DFT results

crystal & symmetry & functional & result \\
\hline
MoMgLa$_2$O$_6$ & P$\bar{1}$ & r2SCAN+U & stiffness coefficient c$_{11}$ 230 GPa; stiffness coefficient c$_{12}$ 86.1 GPa; stiffness coefficient c$_{13}$ 126 GPa; stiffness coefficient c$_{22}$ 256 GPa; stiffness coefficient c$_{23}$ 111 GPa; stiffness coefficient c$_{33}$ 266 GPa \\
Sr$_4$Se$_3$ & R$\bar{3}$m & r2SCAN+rVV10 & stiffness coefficient c$_{11}$ 62.7 GPa; stiffness coefficient c$_{12}$ 21.0 GPa; stiffness coefficient c$_{13}$ 20.2 GPa; stiffness coefficient c$_{33}$ 65.7 GPa; stiffness coefficient c$_{44}$ 16.4 GPa; stiffness coefficient c$_{14}$ -0.4 GPa \\